DFT results

| Formula | Space group | Case | Method | Remark | Result |
|---|---|---|---|---|---|
| the reaction CCH2CH2C* + O* → CCH2CHC* + OH* on Ir(111) | - | - | harmonic transition-state theory on r2SCAN+rVV10//rev-vdW-DF2 | the same calculation in rev-vdW-DF2 missed its lab check on barriers | log10(kf/s⁻¹) at 200 °C, per site at unit coverages -4.1; log10(kf/s⁻¹) at 300 °C, per site at unit coverages -1.2; log10(kf/s⁻¹) at 400 °C, per site at unit coverages 0.9; base-10 logarithm of the per-site reverse rate constant in s⁻¹ at 300 °C and unit coverages 2.6 |
| gaseous LaFCl2 | - | name: dichlorofluorolanthanum | ωB97M-V//ωB97X-D3(BJ) | - | vertical ionisation energy (VIE) 11.24 eV |
| clean Si(100) p(2×2) with asymmetric dimers | - | etch step CCl4(g) → CCl (on 3 Si) + 3 Cl (each on 1 Si), with the surface's Si-Si parted (CCl4 breaking its C-Cl bond), 1.18 nm² cell | r2SCAN+rVV10 | not checked against measurements | activation barrier relative to the initial state 0.00 eV; ΔETS (relative to the separated reactants) -0.54 eV; Ea,rev 5.69 eV; overall activation barrier (maximum energy increase from any state to a subsequent one) 0.00 eV |
| C | Fd-3m | Pd on C's site, charge +2, no free-carrier scattering | HSE06 (partly with r2SCAN force constants) + T-matrix and Boltzmann transport | the same calculation in r2SCAN missed its lab check on dopants that give free carriers; from a small supercell, whose images affect the defect strongly | phonon thermal conductivity at room temperature and a defect density of 1 × 10¹⁷ cm⁻³ 2580 W/mK; phononic thermal conductivity at room temperature with 1 × 10¹⁸ defects per cubic centimeter 2410 W/mK; lattice thermal conductivity at room temperature for a defect concentration of 1 × 10¹⁹ cm⁻³ 1710 W/mK; 300 K lattice thermal conductivity at a defect density of 1E20 cm-3 583 W/mK |
| a-InGaZnO4 obtained at a quenching rate of 270 K ps⁻¹ | - | In atom (bonded to 6 O; 2.58 Å from the defect) at interstitial H (charge +1; as a hydroxyl; nearest metals Zn at 2.3 Å, In at 2.6 Å, Ga at 2.6 Å, Zn at 2.7 Å and In at 3.0 Å) | r²SCAN | not checked against measurements; a learned potential made the glass; without the cell's charged background, about 0.2 eV higher per unit of positive charge; with the core hole its sign may differ | In 1s XPS binding energy shift (initial-state approximation) referenced to the mean of all In sites in the defect-free film 0.00 eV; ΔEB(In 1s, initial state) with respect to the same site in the defect-free cell 0.05 eV |
| a-Si4O5N2 | - | one Ne atom, at one cell's lowest site, centred 2.79 Å from the nearest atom of the undisturbed glass, closest contact Ne to O 2.82 Å, at rest | r2SCAN+rVV10 | a learned potential made the glass | highest harmonic vibrational wavenumber of the guest in the rigid glass 120 1/cm; 2nd highest harmonic frequency of the guest (host atoms fixed) 60 1/cm; 3rd highest harmonic frequency of the guest (host atoms fixed) 50 1/cm |
| gas-phase dissociative ionization e⁻ + BH3(NHMe2) → BH2(NHMe2) + H⁺ + 2 e⁻ | - | - | CCSD(T)//ωB97X-D3(BJ) | not checked against measurements | thermodynamic threshold (T = 0 K) 17.92 eV |
| the gas-phase dissociation SiHCl2Br → SiCl2Br + H | - | - | PBE0-D3(BJ)//ωB97X-D3(BJ) | not checked against measurements | BDE at 0 K 3.63 eV |